Simulation summary

antiferrodistortive strontium titanate, cobalt substituting for titanium, charge 0, spin 1/2, about C1 symmetry, nucleus: Ti with 6 O at 1.89 to 2.04 Å, 3.89 Å from the atom with the most spin by DD-PBE0 on HSE06 geometries (remark: not checked against measurements; some of the distortion may be the host's own) -> ⁴⁷Ti QCC 6.36 MHz
rutile (titanium dioxide), osmium substituting for titanium, charge +1, spin 3/2, about D2h symmetry, nucleus: Ti with 6 O at 1.91 to 2.01 Å, 3.6 Å from the atom with the most spin, mean of 4 alike by HSE (remark: not checked against measurements) -> ⁴⁷Ti QCC -17.9 MHz, EFG asymmetry parameter η 0.28